Simulation summary

1. a free-standing (-111) film of 5 cation layers cut from monoclinic (P21/c) HfO2, with 5 H2O taken up on each face per 44 Å² cell: one-shot HSE06 on r2SCAN+rVV10 orbitals and geometries (remark: the same calculation in r2SCAN+rVV10 missed its lab check) γ_surf (mean of both faces, relative to the crystal and free H2O at 0 K) -0.50 J/m^2, energy of adsorption on the initially bare film, per H2O (negative when energetically favoured) -0.889 eV
2. the reaction AlHBr* → AlBr* + H* on W(110): r2SCAN+rVV10//rev-vdW-DF2 (remark: the same calculation in rev-vdW-DF2 missed its lab check) intrinsic activation energy of the surface step, from the adsorbed reactant 0.33 eV
3. titanium trialuminide (TiAl3) (I4/mmm, no. 139), diffusion of interstitial H: RPBE on rescaled r2SCAN geometries (remark: not checked against measurements) activation energy for migration in the (001) plane neglecting zero-point energy 0.42 eV, ZPE-corrected (001) in-plane migration barrier (ZPE from r2SCAN) 0.43 eV
4. hydroxylated α-Al2O3(0001) with 15.3 bridging OH/nm², reaction O-H* + Hf(NEt2)4 → O-Hf(NEt2)3* + HNEt2 (first ligand exchange), 1.37 nm² cell: rev-vdW-DF2//r2SCAN+rVV10 (remark: r2SCAN+rVV10 missed its lab check on barriers; a higher saddle may lie on the way) surface reaction barrier from the adsorbed reactant, E_act 0.74 eV, ETS − E(separated reactants) -0.26 eV, reverse activation energy from the adsorbed products 0.02 eV
5. amorphous ternary oxide containing indium and zinc in a mole ratio of 1 to 2, Zn atom (bonded to 4 O; 2.19 Å from the defect) at an O vacancy (charge +2; the missing O was bonded to 3 In and 2 Zn; nearest metals Zn at 2.2 Å, In at 2.4 Å, In at 2.4 Å, Zn at 2.4 Å and In at 2.6 Å): LAK on r2SCAN geometries (remark: such values missed their lab check; a learned potential made the glass; the sign means little, as η is near 1) ⁶⁷Zn quadrupole coupling C_Q (eQV_zz/h) -12.5 MHz
6. amorphous ternary oxide containing indium and zinc in a mole ratio of 1 to 5, Zn atom (bonded to 5 O at 2.00 to 2.29 Å), defect-free, quenched sample 2: LAK on r2SCAN geometries (remark: such values missed their lab check; a learned potential made the glass) ⁶⁷Zn quadrupole coupling C_Q (eQV_zz/h) 14.9 MHz
7. beta-silicon nitride, complex of C replacing Si and the H interstitial, charge 0, spin 1/2, about Cs symmetry, nucleus: N with 1 C at 1.47 Å and 2 Si at 1.77 to 1.80 Å, 1.47 Å from the atom with the most spin, mean of 2 alike: PBEsol on HSE06 geometries (remark: this charge is never the stable one) isotropic part of the nitrogen-14 hyperfine tensor 8.75 MHz, dipolar hyperfine coupling T of ¹⁴N (A∥ = A_iso + 2T) 3.06 MHz, net spin within the atom's Voronoi cell 0.069 electrons
8. Y–Ba pair (neutral atoms, isolated), lowest electronic state found, spin-unrestricted: scalar-relativistic r2SCAN ⟨S^2⟩ at 0.35 Å separation 0.76, ⟨S^2⟩ at 0.4 Å separation 0.75, ⟨S^2⟩ at 0.45 Å separation 0.75, ⟨S^2⟩ at 0.5 Å separation 8.76, ⟨S^2⟩ at 0.6 Å separation 0.76, ⟨S^2⟩ at 0.7 Å separation 3.76
9. gaseous WBr4⁻, quartet, anion of: tungsten tetrabromide: ωB97X-D3(BJ) Hirshfeld atomic charge of W 0.19 e, Hirshfeld charge per Br atom -0.30 e, Hirshfeld spin population on the W atom 2.44, Hirshfeld atomic spin population of each Br 0.14
10. initially bare Ge(100), with buckled dimers (p(2×2)), after adsorbing 1.6 Br per nm², reaction HBr(g) → Br(surface) + 1/2 H2(g), 1.28 nm² cell: r2SCAN+rVV10 (remark: this method missed its lab check on metals) average ΔE of reaction over the coverage range from zero to the present coverage -1.50 eV
11. amorphous HfO2 between W(110) electrodes, model's 15 W atoms bonded to ten W and one O in the electrode in a stack: PBEsol on r2SCAN geometries (remark: atoms' shifts narrowly missed their lab check; one small model of the interface; the stack has a lower, rebuilt form) mean initial-state W 4f binding energy shift relative to the electrode-interior average 0.10 eV, lowest W 4f binding energy shift without final-state screening, with zero at the mean line in the electrode interior -0.18 eV, maximum initial-state W 4f core-level shift relative to the mean line inside the electrode 0.53 eV
12. amorphous InGaZnO4 (cooled at 3 K/ps), O atom (neighbours In at 2.10 Å (which has 5 O), In at 2.14 Å (6 O), In at 2.15 Å (6 O); 2.76 Å from the defect) at an O vacancy holding one H (charge +1; as H on metal; the missing O was bonded to 2 In and 1 Ga; nearest metals Ga at 1.9 Å, In at 2.0 Å, In at 2.4 Å, Ga at 3.3 Å and Zn at 3.4 Å): r2SCAN ΔSCF (remark: not checked against measurements; a learned potential made the glass; without the cell's charged background, about 0.2 eV higher per unit of positive charge) O 1s core-level binding energy shift relative to the O average in the defect-free film -0.45 eV
13. polar orthorhombic (Pca21) ZrO2 with Ca on 3.12% of the cation sites and compensating vacancies on 1.56% of the O sites, (001) film at 0% biaxial strain, one quasi-random Zr31CaO63 cell, uniform polarization reversal with the polar and spacer layers swapping roles: HSE06 on r2SCAN+rVV10 geometries (remark: not checked against measurements) transition-state energy for polarization switching, relative to the initial polar state 39.8 meV per formula unit
14. ferroelectric Pca2_1 Hf0.5Zr0.5O2(111) film sandwiched between Ru(0001) electrodes under short-circuit conditions, 6 cation planes thick, ordered alloy, hcp Ru strained to fit the film, abrupt single-domain model, polarization counted from cubic fluorite, with 1/2 O added for each outermost cation at its top interface, polarized toward the top interface: r2SCAN+rVV10 (remark: not checked against measurements) E⊥ in the film (normal to the film plane, negative if opposing P) 3.7 MV/cm
15. amorphous ternary oxide containing gallium and zinc in a mole ratio of 5 to 1, O atom (neighbours Ga at 1.86 Å (which has 5 O), Ga at 1.89 Å (3 O), Zn at 1.90 Å (4 O); 3.34 Å from the defect) at an O vacancy holding one H (charge 0; as H on metal; the missing O was bonded to 3 Ga; nearest metals Ga at 1.7 Å, Ga at 2.2 Å, Ga at 2.4 Å, Ga at 3.1 Å and Zn at 3.5 Å): LAK on r2SCAN geometries (remark: a learned potential made the glass; this form is never the stable one in HSE06) s-like net spin within the atom's PAW radius 0.008 electrons, on-site p spin magnetisation within the PAW radius 0.076 electrons
16. amorphous SiO2 with 4.1 OH per nm², carrying the product of O-H* + Mo(C6H6)2 → O-Mo(C6H6)(C6H6·H)*, reaction Mo(C6H6)(C6H6·H)* + H2 → MoH(C6H6)(C6H6·H)* + H* (with that H on an atom that held the fragment, and then MoC12H14 leaves to the gas), 1.45 nm² cell: ωB97M-V//r2SCAN+rVV10 (remark: not checked against measurements; a lower path may exist; one patch of a glass that a learned potential made; the precursor's own reaction is doubtful; the slab has a lower form) ETS − EIS, with the adsorbed state as initial state (IS) 0.68 eV, energy of the transition state with respect to the separated reactants 0.57 eV
17. amorphous In-Ga-Zn-O (In:Ga:Zn = 1:2:1), O atom (neighbours Zn at 1.95 Å (which has 4 O), Zn at 1.97 Å (5 O), In at 2.11 Å (5 O), Zn at 2.13 Å (4 O); 2.52 Å from the defect) at interstitial H (charge 0; as unbonded H; nearest metals Zn at 2.3 Å, Ga at 2.5 Å, Zn at 2.7 Å, Ga at 2.7 Å and In at 2.7 Å): LAK on r2SCAN geometries (remark: a learned potential made the glass; this form is never the stable one in HSE06) s-like net spin within the atom's PAW radius 0.002 electrons, on-site p spin magnetisation within the PAW radius 0.041 electrons
18. diamond cubic silicon (Fd-3m, no. 227), Cr interstitial: DD-RSH-CAM (remark: a lower state may be missing; this method missed its lab check) upper limit of the stable charge-state range 1 e, minimum stable charge q_min 0.00 e
19. gaseous ZnH(OMe), name: hydrido(methoxo)zinc: r2SCAN-D4//ωB97X-D3(BJ) (remark: not checked against measurements) vertical IE 9.56 eV, adiabatic ionisation potential (AIP) 9.21 eV
20. aqueous-phase rupture of the Si–O linkage in Si(OSiH3)2(OH)-OSiH3, a cluster mimicking SiO2, by a pair of HF molecules, 3 further explicit waters, etchant at 1 mol/L, its parts already together, associative path: ωB97M-V/SMD//B3LYP-D4 (remark: this method missed its lab check; the change with temperature is unreliable) overall free-energy barrier ΔG‡ (80 °C, largest climb from the reactants or any earlier minimum) 75.4 kJ mol⁻¹, log10 k (Eyring, per bond, k in s⁻¹, 80 °C, 1 M preassociated etchant) 1.7
21. c-C(CHCH2)CHCHCHCHCH/Ru(10-15): RPBE//rev-vdW-DF2 (remark: the same calculation in rev-vdW-DF2 missed its lab check) binding energy to the surface (negative if bound) -1.86 eV, reaction energy of formation from gaseous CH4 and gaseous H2 7.96 eV
22. gas-phase dissociative electron attachment e⁻ + PMe2(NEt2) → PMe(NEt2) + CH3⁻: ωB97M-V//ωB97X-D3(BJ) (remark: not checked against measurements) minimum energy thermochemically required for the reaction at 0 K 2.92 eV
23. Si-N bond scission by aqueous HF in Si(NHSiH3)2(OH)-NHSiH3 (a model cluster for Si3N4), 3 further explicit waters, etchant at 1 mol/L, an alternative to the lowest path found, associative path: DLPNO-CCSD(T)/CBS//B3LYP-D4 plus ωB97M-V/SMD solvation (remark: this method missed its lab check; ωB97M-V's Si-N barriers are far below those from measured etch rates) overall free-energy barrier ΔG‡ (25 °C, largest climb from the reactants or any earlier minimum) 61.1 kJ mol⁻¹
24. bare AlN(10-10), band of the symmetric C-H stretch of CH3 bonded to Al and Si (one mode per cell) at the reacting site after the step SiMe3(NMe2) → SiMe3* + NMe2*, 0.9 nm² cell: PBEsol (remark: not checked against measurements; the product may have lower forms) IR intensity per cell from the dynamic dipole normal to the surface 2.6 km/mol
25. cubic boron nitride, C replacing B, charge -1, C relaxed off the site, no free-carrier scattering, 1e20 defects/cm³, 300 K, relaxation-time approximation: r2SCAN + T-matrix and Boltzmann transport (remark: this method missed its lab check on dopants that give free carriers; the defect's scattering is probably a little low) phonon frequency f_50 at 50% of the accumulated κph 7.2 THz, phonon MFP Λ at κ_cum/κL = 50% 480 nm
26. Ni(CH2CHCH2) adsorbed on the Al/Ni-terminated (110) surface of NiAl precovered with Al at 12.8 nm⁻², 0.94 nm² cell: optB88-vdW//rev-vdW-DF2 (remark: the same calculation in rev-vdW-DF2 missed its lab check on clean surfaces) E_f [reference phases: Ni(s), CH4(g), H2(g)] 1.57 eV
27. gas-phase dissociation Ru(EtCp)Me(CO)2⁻ → Ru(EtCp)(CO)2⁻ + CH3: ωB97M-V//ωB97X-D3(BJ) (remark: not checked against measurements) reaction energy for dissociation at 0 K 0.70 eV
28. reaction 3 Ir(CH2CHCH2)3(g) + 5 SiH3CH3(g) → Ir3Si5(s) + 9 CH3CHCH2(g) + 5/2 C2H4(g) + 11/2 H2(g): ωB97M(2) with measured sublimation enthalpies and rev-vdW-DF2's formation energy of the solid (remark: the same calculation in ωB97M-V missed its lab check) ΔHr at 298 K -4.95 eV
29. aqueous [Cr(C3H2O4)(H2O)4]⁺, octahedral, quartet, ligand bound by 2 carboxyl O; ligand, in any protonation state: malonate: ωB97M-V/SMD//B3LYP-D4 with no outer waters Wiberg bond order between chromium and the coordinated carboxyl oxygen 0.51, smallest WBI between Cr and a coordinated water molecule 0.29, highest WBI among the Cr–H2O bonds 0.33
30. gaseous LaS, name: lanthanum monosulfide: ωB97M-V//ωB97X-D3(BJ) La 6s character of the orbital vacated on vertical ionization 84 %, La 5d character of the orbital vacated on vertical ionization 8 %, hole-orbital weight outside the occupied free-atom shells (vertical ionization) 7 %, root-mean-square (RMS) radius of the orbital from which the electron is removed in vertical ionization 2.4 Å
31. amorphous ZrSiO4, reaction Si-O + H2O → Si-OH + H-O of one molecule with one Si-O bond, at one 1.67 Å bond picked for a low transition state, with the attacked Si bonded to 4 O, and the leaving O to 1 Si and 2 Zr at angles of 98° and 105° to the bond: PBE0-D3(BJ) on r2SCAN+rVV10 geometries (remark: a learned potential made the glass) calculated zone-center band gap of the bare supercell before adding the molecule 6.26 eV, calculated Γ–Γ gap of the periodic cell at the reactant-complex geometry 6.10 eV, calculated Γ-point band gap of the cell at the transition state 6.09 eV, calculated Γ-point electronic gap of the cell in the reaction's final state 6.20 eV
32. metathesis reaction HfCl4 + Al(C2H5)3 → Hf(C2H5)Cl3 + Al(C2H5)2Cl in the gas phase: PBE0-D3(BJ)//ωB97X-D3(BJ) (remark: not checked against measurements; a lower saddle may exist) ΔHTS (298 K, singlet, step 2 of 2, vs. separated reactants) -18.3 kJ mol⁻¹